Computed values

According to r²SCAN with semicore states, an O atom (bonded to 1 In and 2 Ga at 1.80 to 2.08 Å) in amorphous In-Ga-O with In:Ga = 1:5 (quenched sample no. 5, free of defects) (remark: such values missed their lab check; a learned potential made the glass) has a nuclear quadrupole coupling constant C_Q of ¹⁷O of 5.36 MHz. According to r²SCAN, diffusion of Sb along the coincidence interface between Rh(111) and Ti-terminated TiN(111) (16:13 lattice match, 13.9° rotation, strains of -0.4% and -0.4% in TiN) (remark: this method missed its lab check; an idealized interface) has an energy difference between substitutional Sb and the most stable state of Sb there of 0.00 eV and an energy of substitutional Sb paired with an Rh-site vacancy, relative to the lowest-energy Sb state there of 1.13 eV. According to transition-state theory on r²SCAN+rVV10, the reaction O-ZrCl3* + H2O → O-ZrCl2(OH)* + HCl (co-reactant's ligand exchange; following O-H* + ZrCl4 → O-ZrCl3* + HCl; the grafted Zr is bonded to one O and one OH of the surface) on a-HfO2 (6.7 OH/nm²) (1.19 nm² surface cell) (remark: this method missed its lab check on barriers; a higher saddle may lie on the way; one patch of a glass that a learned potential made; the barrier may be largely the molecule's release from another site; the products lie above the transition state; the saddle may be that of another motion) has a base-10 logarithm of the forward reaction rate (s⁻¹ per vacant site) for the gaseous reactant at 1 Torr and 200 °C of 3.7, a base-10 logarithm of the forward reaction rate (s⁻¹ per vacant site) for the gaseous reactant at 1 Torr and 300 °C of 3.9, a base-10 logarithm of the forward reaction rate (s⁻¹ per vacant site) for the gaseous reactant at 1 Torr and 400 °C of 4.0, a log10 of the rate constant (s⁻¹) for reaction from the adsorbed state at 100 °C of 1.0, a log10 of the rate constant (s⁻¹) for reaction from the adsorbed state at 200 °C of 4.1 and a log10 of the rate constant (s⁻¹) for reaction from the adsorbed state at 300 °C of 6.1. According to harmonic transition-state theory on r²SCAN+rVV10//rev-vdW-DF2, the step in which adsorbed Hf(NH)I and adsorbed H react to give adsorbed Hf(NH) and adsorbed HI on Hf/N-terminated HfN(100) (remark: the same calculation in rev-vdW-DF2 missed its lab check on barriers; freeing the products takes more than this barrier; probably too high; only an estimate, as no saddle converged; a reactant or product has no intact minimum) has a log10 of the forward rate coefficient in s⁻¹ per surface site at 200 °C, for unit coverages of the reactants of -24.1, a log10 of the forward rate coefficient in s⁻¹ per surface site at 300 °C, for unit coverages of the reactants of -17.3 and a log10 of the forward rate coefficient in s⁻¹ per surface site at 400 °C, for unit coverages of the reactants of -12.5. According to HSE, Pca2₁ HfO2 with 6.25% Sc on cation sites and 3.12% H on anion sites (fully relaxed Hf30Sc2O62H2 supercell, one special quasi-random structure) (remark: not checked against measurements) has a unit-cell dimension a of 5.235 Å, a unit-cell dimension along the b axis of 5.031 Å and a c-axis lattice constant of 5.064 Å. At the LAK on r²SCAN geometries level, a Zn atom (bonded to 4 O; 3.77 Å from the defect) at an O vacancy holding two H (charge 0; as two H on metals; the missing O was bonded to 4 Zn; nearest metals Zn at 1.6 Å, Zn at 1.8 Å, Zn at 2.3 Å, Zn at 2.6 Å and Zn at 3.4 Å) in amorphous Ga-Zn oxide (Ga:Zn = 1:2) (remark: such values missed their lab check; a learned potential made the glass) shows a C_Q(⁶⁷Zn) of -25.2 MHz. At the r²SCAN+rVV10 level, polar orthorhombic (Pca21) ZrO2 with Mg on 6.25% of the cation sites and W on 6.25% of the cation sites (zero stress, single Zr28Mg2W2O64 SQS, homogeneous polarization switching via Pbcm, O ions crossing the cation planes) shows an average volume per cation in the transition-state structure of 32.78 Å^3 and a theoretical E_g (at the transition state) of 2.90 eV. According to RPBE, a lone Zr ad-atom on Ni(100) (remark: the same calculation in r2SCAN+rVV10 missed its lab check on metal adatoms; the adatom is metastable, as it's lower once it enters or rearranges the surface) has an adatom adsorption energy, E_ads = E(slab+atom) − E(slab) − E(atom) of -6.164 eV. According to RPBE//rev-vdW-DF2, CNH2* on Al-terminated Ni2Al3(10-11) (remark: the same calculation in rev-vdW-DF2 missed its lab check) has an energy of formation from CH4(g), NH3(g) and H2(g) of 1.65 eV. At the GGA-PBEsol level, Ti at the Σ5 (310)[001] symmetric tilt grain boundary in fcc Al (0.99 solute atoms per nm²) (remark: the same calculation in r2SCAN missed its lab check) shows a ΔE_seg of the lowest-energy segregation site vs. the most stable bulk Al site (negative = favourable) of -0.08 eV. At the r²SCAN ΔSCF on r²SCAN+rVV10 geometries level, a surface Cu atom (bonded to 9 Cu, and to C of the adsorbate; 0.2 Å above the adsorbate-free surface's top heavy atom; one of 2 alike) beside intact adsorbed RuCpEt(CO)2 on clean Cu(111) (1.14 nm⁻² coverage) (remark: its lab check passed, but had no case like this) shows a Cu 2p3/2 core-level binding energy relative to E_F (calibrated against one experimental peak) of 933.25 eV, a Cu 2p3/2 relative binding energy (substrate line set to zero) of 0.45 eV, a ΔBE_initial(Cu 2p3/2) vs. substrate peak of 0.62 eV and a Cu 2p3/2 XPS shift due to final-state effects, measured from the substrate's own peak of -0.17 eV. At the rev-vdW-DF2 level, the band of the torsion of CH3 bonded to two Rh (one mode per cell) at the reacting site after the step AlMe3 → AlMe2* + Me* on clean Rh(111) (1.0 nm² supercell) (remark: such values missed their lab check in r2SCAN+rVV10; the product may have lower forms) shows a harmonic frequency of 292 cm⁻¹. At the harmonic transition-state theory on optB88-vdW//rev-vdW-DF2 level, the reaction NbI5* → NbI4* + I* on Si-terminated NbSi2(10-12) precovered with 6.5 CH3 per nm² (1.53 nm² cell) (remark: the same calculation in rev-vdW-DF2 missed its lab check on clean surfaces' barriers; the barrier may be far too high, as the path may not begin at the reactant's lowest pose; the surface itself rearranges; the layer rearranges into a higher form than its reference, and a lower one may exist; may include a further rebuilding of the surface; may be too fast, as any rise to the separated fragments isn't counted) shows a log10(s_r) at 300 °C, with s_r the reactive sticking coefficient without blocking by the layer of -14.9. According to DD-PBE0 on HSE06 geometries, the W-F pair (WHf–FO) in ZrHfO4 (space group Pc, monoclinic) (polar orthorhombic phase, Hf and Zr in alternate (001) planes, charge 0, spin 3/2, on the O site with 2 Hf and 1 Zr at a mean 2.11 Å, about C1 symmetry, nucleus: W with 5 O at 2.04 to 2.16 Å and 1 F at 2.20 Å, part of the defect and with the most spin) has a site spin magnetisation (Voronoi-cell integration) of 2.175 electrons. At the transition-state theory on r²SCAN+rVV10 level, the ligand transfer O* + COF2 → O-COF* + F*, which hands F to a top Al atom (originally bonded to 3 O) on pristine amorphous Al2O3 surface (surface unit cell of 1.11 nm²) (remark: not checked against measurements; a higher saddle may lie on the way; one patch of a glass that a learned potential made; the saddle covers only a later part of the step) shows a log10 of the rate constant (s⁻¹) from the adsorbed state at 150 °C of 8.8, a log10 of the rate constant (s⁻¹) from the adsorbed state at 250 °C of 9.5 and a log10 of the rate constant (s⁻¹) from the adsorbed state at 350 °C of 9.9. According to harmonic transition-state theory on RPBE//rev-vdW-DF2, the reaction CH2NCCH* → CHCN* + CH2* on Al/Cu-terminated η2-CuAl(001) (axes b < c < a) has a log10 of the rate constant of the forward reaction in s⁻¹ at 200 °C of 2.0, a log10 of the rate constant of the forward reaction in s⁻¹ at 300 °C of 4.2, a log10 of the rate constant of the forward reaction in s⁻¹ at 400 °C of 5.8, a log10 of the reverse reaction rate per site in s⁻¹ at unit coverages and 300 °C of -1.3 and a log10 of the reactive sticking coefficient at 300 °C of 0.0.